First-principles data

r²SCAN predicts that CsMn2P2 (I4/mmm) has an electric field gradient V_zz at Cs of -6.22 ×10²¹ V/m², an electric field gradient asymmetry η at the cesium nucleus of 0.00, a Cs quadrupolar coupling constant C_Q (absolute value) of 0.516 MHz, a highest NQR transition frequency for Cs of 0.111 MHz, an electric field gradient V_zz at Mn of 5.00 ×10²¹ V/m² and an electric field gradient asymmetry η at the manganese nucleus of 0.00.

r²SCAN+rVV10 gives Rb2TlNpSe4 (P2/m) an electric field gradient V_zz at Tl of 11.7 ×10²¹ V/m² and an electric field gradient asymmetry η at the thallium nucleus of 0.13.

r²SCAN+rVV10 gives RbTlSiSe2S (C2/m) an electric field gradient V_zz at Si of 2.13 ×10²¹ V/m², an electric field gradient asymmetry η at the silicon nucleus of 0.89, an electric field gradient V_zz at S of -11.6 ×10²¹ V/m², an electric field gradient asymmetry η at the sulfur nucleus of 0.66, a S quadrupolar coupling constant C_Q (absolute value) of 19.5 MHz and a highest NQR transition frequency for S of 10.4 MHz.

r²SCAN gives Ra2ZrSnO6 (Fm-3m) an electric field gradient V_zz at Ra of 0.00 ×10²¹ V/m², an electric field gradient V_zz at Zr of 0.00 ×10²¹ V/m², an electric field gradient V_zz at Sn of 0.00 ×10²¹ V/m², an electric field gradient V_zz at O of 5.82 ×10²¹ V/m², an electric field gradient asymmetry η at the oxygen nucleus of 0.00 and an O quadrupolar coupling constant C_Q (absolute value) of 3.60 MHz.

r²SCAN predicts that LiCaAs (Pnma) has an electric field gradient V_zz at Li of 0.031 ×10²¹ V/m², an electric field gradient asymmetry η at the lithium nucleus of 1, a Li quadrupolar coupling constant C_Q (absolute value) of 0.030 MHz, a highest NQR transition frequency for Li of 0.017 MHz, an electric field gradient V_zz at Ca of 1.52 ×10²¹ V/m² and an electric field gradient asymmetry η at the calcium nucleus of 0.17.

r²SCAN predicts that ScHf2Zr8 (P-1) has an electric field gradient V_zz at Sc of -1.67 ×10²¹ V/m², an electric field gradient asymmetry η at the scandium nucleus of 0.88, a Sc quadrupolar coupling constant C_Q (absolute value) of 8.90 MHz, a highest NQR transition frequency for Sc of 1.75 MHz, an electric field gradient V_zz at Hf of -8.40 ×10²¹ V/m² and an electric field gradient asymmetry η at the hafnium nucleus of 0.51.

r²SCAN predicts that WPt9Ga2 (P4/mmm) has an electric field gradient V_zz at W of 3.94 ×10²¹ V/m², an electric field gradient asymmetry η at the tungsten nucleus of 0.00, an electric field gradient V_zz at Ga of 0.76 ×10²¹ V/m², an electric field gradient asymmetry η at the gallium nucleus of 0.00, a Ga quadrupolar coupling constant C_Q (absolute value) of 3.13 MHz and a highest NQR transition frequency for Ga of 1.56 MHz.

r²SCAN gives Mg2ZrPd3 (P4/mmm) an electric field gradient V_zz at Mg of 0.05 ×10²¹ V/m², an electric field gradient asymmetry η at the magnesium nucleus of 0.00, a Mg quadrupolar coupling constant C_Q (absolute value) of 0.219 MHz, a highest NQR transition frequency for Mg of 0.066 MHz, an electric field gradient V_zz at Zr of -4.69 ×10²¹ V/m² and an electric field gradient asymmetry η at the zirconium nucleus of 0.00.

r²SCAN gives Y4GeCSb (Cmcm) an electric field gradient V_zz at Ge of -5.66 ×10²¹ V/m², an electric field gradient asymmetry η at the germanium nucleus of 0.04, a Ge quadrupolar coupling constant C_Q (absolute value) of 26.8 MHz, a highest NQR transition frequency for Ge of 4.47 MHz, an electric field gradient V_zz at C of 0.97 ×10²¹ V/m² and an electric field gradient asymmetry η at the carbon nucleus of 0.00.

r²SCAN+rVV10 gives C5H6AgClN2O4 (P-1) an electric field gradient V_zz at Cl of 0.60 ×10²¹ V/m², an electric field gradient asymmetry η at the chlorine nucleus of 0.72, a Cl quadrupolar coupling constant C_Q (absolute value) of 1.18 MHz and a highest NQR transition frequency for Cl of 0.640 MHz.

r²SCAN gives Na4BrCl3 (Pm-3m) an electric field gradient V_zz at Br of 0.00 ×10²¹ V/m², an electric field gradient V_zz at Cl of 0.116 ×10²¹ V/m², an electric field gradient asymmetry η at the chlorine nucleus of 0.00, a Cl quadrupolar coupling constant C_Q (absolute value) of 0.230 MHz and a highest NQR transition frequency for Cl of 0.115 MHz.

r²SCAN gives CoGaIO6 (P-31c) an electric field gradient V_zz at O of 13.6 ×10²¹ V/m², an electric field gradient asymmetry η at the oxygen nucleus of 0.80, an O quadrupolar coupling constant C_Q (absolute value) of 8.44 MHz and a highest NQR transition frequency for O of 2.31 MHz.

r²SCAN predicts that BaVN3 (P21/m) has an electric field gradient V_zz at Ba of 2.16 ×10²¹ V/m², an electric field gradient asymmetry η at the barium nucleus of 0.42, a Ba quadrupolar coupling constant C_Q (absolute value) of 12.3 MHz, a highest NQR transition frequency for Ba of 6.33 MHz, an electric field gradient V_zz at V of -0.90 ×10²¹ V/m² and an electric field gradient asymmetry η at the vanadium nucleus of 0.54.

r²SCAN+rVV10 gives Ac2SiCl2 (P-3m1) an electric field gradient V_zz at Ac of 8.06 ×10²¹ V/m², an electric field gradient asymmetry η at the actinium nucleus of 0.00, an electric field gradient V_zz at Si of -0.25 ×10²¹ V/m², an electric field gradient asymmetry η at the silicon nucleus of 0.00, an electric field gradient V_zz at Cl of 0.071 ×10²¹ V/m² and an electric field gradient asymmetry η at the chlorine nucleus of 0.00.

r²SCAN+rVV10 gives Sr4Se3S (R-3m) an electric field gradient V_zz at S of -0.77 ×10²¹ V/m², an electric field gradient asymmetry η at the sulfur nucleus of 0.00, a S quadrupolar coupling constant C_Q (absolute value) of 1.29 MHz and a highest NQR transition frequency for S of 0.644 MHz.

r²SCAN gives CaPdPtGa2 (I-4m2) an electric field gradient V_zz at Ca of -1.44 ×10²¹ V/m², an electric field gradient asymmetry η at the calcium nucleus of 0.00, a Ca quadrupolar coupling constant C_Q (absolute value) of 1.42 MHz, a highest NQR transition frequency for Ca of 0.304 MHz, an electric field gradient V_zz at Pd of 1.90 ×10²¹ V/m² and an electric field gradient asymmetry η at the palladium nucleus of 0.00.

r²SCAN gives PtCuGa (P3m1) an electric field gradient V_zz at Cu of -1.14 ×10²¹ V/m², an electric field gradient asymmetry η at the copper nucleus of 0.00, a Cu quadrupolar coupling constant C_Q (absolute value) of 6.07 MHz, a highest NQR transition frequency for Cu of 3.04 MHz, an electric field gradient V_zz at Ga of 9.53 ×10²¹ V/m² and an electric field gradient asymmetry η at the gallium nucleus of 0.00.

r²SCAN predicts that LaMg2PtAu (I4mm) has an electric field gradient V_zz at La of 7.22 ×10²¹ V/m², an electric field gradient asymmetry η at the lanthanum nucleus of 0.00, a La quadrupolar coupling constant C_Q (absolute value) of 36.0 MHz, a highest NQR transition frequency for La of 7.71 MHz, an electric field gradient V_zz at Mg of 0.54 ×10²¹ V/m² and an electric field gradient asymmetry η at the magnesium nucleus of 0.65.

r²SCAN gives Ba3In2Si3 (Cmcm) an electric field gradient V_zz at In of 3.61 ×10²¹ V/m², an electric field gradient asymmetry η at the indium nucleus of 0.27, an In quadrupolar coupling constant C_Q (absolute value) of 67.4 MHz and a highest NQR transition frequency for In of 11.2 MHz.

r²SCAN+U predicts that Cu2FeO4 (I4_1/amd) has an electric field gradient V_zz at O of -7.68 ×10²¹ V/m², an electric field gradient asymmetry η at the oxygen nucleus of 0.18, an O quadrupolar coupling constant C_Q (absolute value) of 4.76 MHz and a highest NQR transition frequency for O of 1.42 MHz.

r²SCAN gives Ti6Ni2N (C2/m) an electric field gradient V_zz at Ni of 5.11 ×10²¹ V/m², an electric field gradient asymmetry η at the nickel nucleus of 0.60, a Ni quadrupolar coupling constant C_Q (absolute value) of 20.0 MHz, a highest NQR transition frequency for Ni of 10.6 MHz, an electric field gradient V_zz at N of 0.24 ×10²¹ V/m² and an electric field gradient asymmetry η at the nitrogen nucleus of 0.95.

r²SCAN gives Ti8MnGe2 (Immm) an electric field gradient V_zz at Mn of 5.59 ×10²¹ V/m², an electric field gradient asymmetry η at the manganese nucleus of 0.34, a Mn quadrupolar coupling constant C_Q (absolute value) of 44.6 MHz, a highest NQR transition frequency for Mn of 13.1 MHz, an electric field gradient V_zz at Ge of -3.09 ×10²¹ V/m² and an electric field gradient asymmetry η at the germanium nucleus of 0.94.

r²SCAN predicts that RaPtCm2O5 (P4/mbm) has an electric field gradient V_zz at Ra of -14.1 ×10²¹ V/m² and an electric field gradient asymmetry η at the radium nucleus of 0.00.

r²SCAN+rVV10 gives La5HgTe4 (I4/m) an electric field gradient V_zz at Te of 3.20 ×10²¹ V/m² and an electric field gradient asymmetry η at the tellurium nucleus of 0.70.